Calculated properties

Task: estimate the HSE06 result for GaAl3As2Sb2 (#156).
Answer: formation energy per atom -0.37 eV per atom

Task: estimate the r²SCAN result for Cu4ZnAl (#12).
Answer: formation energy per atom -0.15 eV per atom

Q: What does HSE06 give for Li2CuSn2 (#141) (remark: doubtful: it includes the strain energy of another functional's geometry)?
A: The formation energy per atom is -0.33 eV per atom.

Task: estimate the PBEsol result for Ir2PdSn4 (#166).
Answer: formation energy per atom -0.33 eV per atom

Task: estimate the PBEsol result for Ca4AgAu3Pb8 (#121).
Answer: formation energy per atom -0.39 eV per atom

Q: What does PBEsol give for Al2S2Se (I41md)?
A: The formation energy per atom is -0.98 eV per atom.

Q: What does HSE06 give for Ir4Al (I4/m) (remark: doubtful: it includes the strain energy of another functional's geometry)?
A: The formation energy per atom is -0.38 eV per atom.

Q: What does r²SCAN give for YMoO3 (Pnma) (remark: not the ground state)?
A: The formation energy per atom is -2.78 eV per atom.

Q: What does LDA give for Mg8SiSn3 (#221)?
A: The formation energy per atom is -0.20 eV per atom.

Q: What does HSE06 give for AgIn (P6/mmm) (remark: doubtful: it includes the strain energy of another functional's geometry)?
A: The formation energy per atom is -0.02 eV per atom.

Task: estimate the r2SCAN+rVV10 result for MgHg2ZnS4 (#156).
Answer: formation energy per atom -0.78 eV per atom

Q: What does OFR2 give for Hf5Te4Se4 (#12) (remark: doubtful: it includes the strain energy of another functional's geometry)?
A: The formation energy per atom is -1.11 eV per atom.

Task: estimate the r²SCAN result for α-UO3 (P-3m1).
Answer: formation energy per atom -3.17 eV per atom
In the lab, UO3 (orthorhombic) shows a formation enthalpy of -1223.8 kJ/mol, or -3.171 eV/atom (298 K).

Q: What does PBEsol give for SrMgHfPt2 (I-4m2)?
A: The formation energy per atom is -0.77 eV per atom.

Task: estimate the r2SCAN+rVV10 result for CoRh3Pt2Al8 (#8).
Answer: formation energy per atom -0.88 eV per atom

Task: estimate the BEEF-vdW result for Nb3VIr4 (#139) (remark: doubtful: it includes the strain energy of another functional's geometry).
Answer: formation energy per atom -0.50 eV per atom